Calculated properties

Compound  Symmetry  Functional  Mean Y Bader volume [Å³]  Mean Co Bader volume [Å³]  Mean Al Bader volume [Å³]  Mean S Bader volume [Å³]
yttrium cobalt aluminum sulfide (Y3CoAlS7)  No. 173  r2SCAN meta-GGA  14.5  10.6  4.9  26.6